Simulation summary

| formula | space group | functional | calculated smallest direct gap [eV] | observed |
|---|---|---|---|---|
| In6WO12 | R-3, No. 148 | mBJ | 4.081 | - |
| zinc-blende ZnS | F-43m | PBEsol+D3(BJ) | 2.199 | band gap = 3.84 eV (β, zincblende) |